InGaZnO4 in a low-density amorphous state at 4.75 g/cm³, O atom (bonded to 1 In, 1 Ga and 1 Zn at 1.83 to 2.17 Å), defect-free, quenched sample 7
functional: r2SCAN
remark: such values missed their lab check; a learned potential made the glass
NQCC C_Q for ¹⁷O: 3.62 MHz
EFG asymmetry parameter η: 0.84

amorphous In-Ga-Zn oxide (In:Ga:Zn = 1:1:2), O atom (bonded to 1 Ga and 2 Zn; to 1 Ga and 3 Zn without the defect; 2.92 Å from the defect) at an O vacancy (charge 0; the missing O was bonded to 1 In and 2 Zn; nearest metals In at 1.8 Å, Zn at 1.8 Å, Zn at 2.2 Å, Zn at 2.8 Å and In at 3.4 Å)
functional: r2SCAN
remark: such values missed their lab check; a learned potential made the glass
NQCC C_Q for ¹⁷O: 3.10 MHz
EFG asymmetry parameter η: 0.72

amorphous InGaZnO_x (In/Ga/Zn molar ratio 3/1/2), O atom (bonded to 2 In and 1 Ga; 2.51 Å from the defect) at an O vacancy (charge 0; the missing O was bonded to 1 In, 2 Ga and 1 Zn; nearest metals In at 1.7 Å, Ga at 2.0 Å, Zn at 2.1 Å, Ga at 2.2 Å and In at 3.7 Å)
functional: r2SCAN
remark: such values missed their lab check; a learned potential made the glass; it may ionize in a larger cell; the sign means little, as η is near 1
NQCC C_Q for ¹⁷O: 3.95 MHz
EFG asymmetry parameter η: 0.99

amorphous InGaZnO_x (In/Ga/Zn molar ratio 2/1/1), O atom (bonded to 1 In, 1 Ga and 2 Zn; 3.74 Å from the defect) at interstitial H (charge +1; as a hydroxyl; nearest metals Ga at 2.5 Å, In at 2.7 Å, In at 3.0 Å, In at 3.3 Å and Zn at 3.5 Å)
functional: r2SCAN
remark: such values missed their lab check; a learned potential made the glass
NQCC C_Q for ¹⁷O: -2.30 MHz
EFG asymmetry parameter η: 0.37

amorphous InGaZnO_x (In/Ga/Zn molar ratio 2/2/1), O atom (bonded to 2 In and 1 Ga; 3.99 Å from the defect) at interstitial H (charge -1; as H on metal; nearest metals Zn at 1.6 Å, In at 2.0 Å, In at 3.3 Å, Ga at 3.4 Å and In at 3.6 Å)
functional: LAK on r2SCAN geometries
remark: such values missed their lab check; a learned potential made the glass; usually not the lowest form at this charge; includes a lasting rearrangement of the glass; the sign means little, as η is near 1
NQCC C_Q for ¹⁷O: -3.56 MHz

amorphous indium zinc oxide with an atomic In:Zn ratio of 1:3, O atom (bonded to 1 In and 3 Zn; 2.22 Å from the defect) at interstitial H (charge +1; as a hydroxyl; nearest metals Zn at 2.3 Å, Zn at 2.4 Å, Zn at 2.5 Å, Zn at 2.6 Å and Zn at 2.7 Å)
functional: LAK on r2SCAN geometries
remark: such values missed their lab check; a learned potential made the glass; the sign means little, as η is near 1
NQCC C_Q for ¹⁷O: -3.28 MHz

amorphous gallium zinc oxide with an atomic Ga:Zn ratio of 1:2, O atom (bonded to 4 Zn at 1.91 to 2.15 Å), defect-free, quenched sample 2
functional: r2SCAN
remark: such values missed their lab check; a learned potential made the glass
NQCC C_Q for ¹⁷O: 3.81 MHz
EFG asymmetry parameter η: 0.30

amorphous In-Ga-Zn oxide (In:Ga:Zn = 1:2:1), O atom (bonded to 2 Ga and 1 Zn at 1.82 to 2.02 Å), defect-free, quenched sample 3
functional: r2SCAN with semicore states
remark: such values missed their lab check; a learned potential made the glass
NQCC C_Q for ¹⁷O: 4.86 MHz

amorphous In-Ga-Zn oxide (In:Ga:Zn = 2:1:2), O atom (bonded to 1 In and 2 Ga at 1.84 to 2.38 Å), defect-free, quenched sample 4
functional: r2SCAN with semicore states
remark: such values missed their lab check; a learned potential made the glass
NQCC C_Q for ¹⁷O: 3.09 MHz

amorphous In-Ga-Zn oxide (In:Ga:Zn = 2:3:1), O atom (bonded to 2 In and 1 Ga; 3.14 Å from the defect) at an O vacancy holding two H (charge +2; as one H on metal and a hydroxyl; the missing O was bonded to 2 In, 1 Ga and 1 Zn; nearest metals Ga at 1.8 Å, In at 2.2 Å, Zn at 2.5 Å, In at 2.5 Å and In at 3.6 Å)
functional: r2SCAN
remark: such values missed their lab check; a learned potential made the glass
NQCC C_Q for ¹⁷O: 5.32 MHz
EFG asymmetry parameter η: 0.34

amorphous InGaZnO_x (In/Ga/Zn molar ratio 4/2/3), O atom (bonded to 4 In at 2.09 to 2.28 Å), defect-free, quenched sample 5
functional: HSE06 on r2SCAN geometries
remark: such values missed their lab check; a learned potential made the glass
NQCC C_Q for ¹⁷O: -2.70 MHz

amorphous indium zinc oxide with an atomic In:Zn ratio of 1:5, O atom (neighbours Zn at 1.96 Å (which has 4 O), Zn at 1.98 Å (4 O), Zn at 2.13 Å (4 O), In at 2.17 Å (5 O); 2.84 Å from the defect) at an O vacancy (charge 0; the missing O was bonded to 4 Zn; nearest metals Zn at 1.7 Å, Zn at 1.9 Å, Zn at 2.1 Å, Zn at 2.8 Å and Zn at 2.9 Å)
functional: HSE06 on r2SCAN geometries
remark: such values missed their lab check; a learned potential made the glass; it may ionize in a larger cell; the sign means little, as η is near 1
NQCC C_Q for ¹⁷O: -4.46 MHz
EFG asymmetry parameter η: 0.94

amorphous In-Ga-Zn oxide (In:Ga:Zn = 5:1:6), O atom (bonded to 2 In, 1 Ga and 1 Zn at 1.94 to 2.22 Å), defect-free, quenched sample 2
functional: LAK on r2SCAN geometries
remark: such values missed their lab check; a learned potential made the glass
NQCC C_Q for ¹⁷O: -1.31 MHz

amorphous gallium zinc oxide with an atomic Ga:Zn ratio of 1:5, O atom (bonded to 4 Zn at 1.93 to 2.05 Å) (the lower in coupling of 2 such), defect-free, quenched sample 2
functional: r2SCAN
remark: such values missed their lab check; a learned potential made the glass
NQCC C_Q for ¹⁷O: -2.72 MHz
EFG asymmetry parameter η: 0.21

amorphous In-Ga-Zn oxide (In:Ga:Zn = 5:1:3), O atom (bonded to 2 In and 2 Zn at 1.91 to 2.34 Å), defect-free, quenched sample 4
functional: HSE06 on r2SCAN geometries
remark: such values missed their lab check; a learned potential made the glass
NQCC C_Q for ¹⁷O: 4.20 MHz

amorphous indium gallium oxide with an atomic In:Ga ratio of 1:2, O atom (bonded to 1 In and 2 Ga at 1.80 to 2.09 Å), defect-free, quenched sample 1
functional: r2SCAN
remark: such values missed their lab check; a learned potential made the glass
NQCC C_Q for ¹⁷O: 5.75 MHz
EFG asymmetry parameter η: 0.24